Simulation summary

When δ-MoN [P63mc, No. 186] is calculated with PBE+D3, the C33 is 772 GPa, the C44 is 281 GPa and the C66 is 183 GPa.
We ran B3LYP on Be2C [Fm-3m, No. 225] and found that its C33 is 607 GPa, its C44 is 204 GPa and its C66 is 204 GPa.